r²SCAN predicts that trigonal Mo₃N₄ (space group P3̄1m, #162) (remark: the magnetic order is undecided) has a net moment of 0.04 μB/atom.
r²SCAN gives orthorhombic NbFe₂Rh₃ (space group Cmmm, #65) an energy of formation of -0.37 eV/atom.
a fit to the RPA's screening (on r2SCAN's bands) gives monoclinic MgGeO₃ (space group C2/m, #12) an inverse range of the screening of 1.44 Å⁻¹.
r2SCAN+rVV10 gives tetragonal MgMn₂Te₃ (space group P4/nmm, #129) a shear modulus of 17 GPa and a Young's modulus of 41 GPa.
r²SCAN gives rhombohedral Sc₃B (space group R3̄m, #166) a theoretical band gap of 0.00 eV.
r2SCAN+rVV10 predicts that orthorhombic BaIrTe₃ (space group Pnma, #62) has a net moment of 0.00 μB/atom.
r2SCAN+U gives Cu2Co3O4 (space group R-3m) a density of 6.13 g/cm³, an energy above competing phases of 157 meV/atom and a states at Fermi level of 0.20 per eV per atom.
r²SCAN gives monoclinic La₂WO₅ (space group P2/m, #10) a theoretical least direct gap of 1.01 eV.
r2SCAN+rVV10 gives orthorhombic SmPtGeBr₇ (space group Cmc2₁, #36) a volume of 29.8 Å³/atom.
r²SCAN predicts that Li3CoPt4 (space group I4/mmm) has a net moment of 0.00 μB/atom.
r2SCAN+rVV10 predicts that monoclinic Sn₂GeO₄ (space group Pc, #7) has an energy of formation of -1.61 eV/atom.
HSEsol predicts that double perovskite Cs₂NaBiBr₆ has a theoretical least direct gap of 4.03 eV, a density of 4.41 g/cm³ and an energy above competing phases of 9 meV/atom.
r²SCAN predicts that the tetragonal Mn₄Ir₃Al(110) surface (space group P4/mmm, #123) has a work function of 4.77 eV.
r²SCAN predicts that In2Ga3N5 (space group Cmc21) has an energy of formation of -0.41 eV/atom.
r²SCAN gives tetragonal HfGa₂ (space group I4₁/amd, #141) a density of 10.24 g/cm³, a cohesive energy of 4.51 eV/atom and a states at Fermi level of 0.293 per eV per atom.
r2SCANh gives orthorhombic Ho₂CrO₅ (space group Pnma, #62) an energy of formation of -3.31 eV/atom.